crystal & space group & theory & result \\
\hline
Sn$_{2}$AgLiSi$_{3}$As$_{6}$ & #23 & r2SCAN+rVV10 & K$_{0}$ 38 GPa \\
beta-TiAl$_{2}$O$_{5}$ & - & TASK & excess of the minimum direct energy gap over E$_{g}$ (DFT, TASK functional) 0.23 eV \\
NbHfONS$_{2}$ & #160 & HSE06, on the structure from r2SCAN+rVV10, of the electrons alone, at long wavelengths & HSE06 birefringence 0.799; HSE06 refractive index 2.884 \\
Hf$_{13}$Zr$_{4}$C$_{8}$ (hafnium zirconium carbide) & #156 & r2SCAN meta-GGA & degree of current spin polarization (negative when minority-spin dominated) 0.00 %; smallest principal plasma frequency 0.78 eV; highest Drude plasma frequency along any direction 3.18 eV; resistivity–mean free path product 23.9 10⁻¹⁶ Ω m²; ρ$_{0λ}$ along the optimal transport axis 16.6 10⁻¹⁶ Ω m²; ρ$_{0λ}$ along the worst transport axis 208.1 10⁻¹⁶ Ω m² \\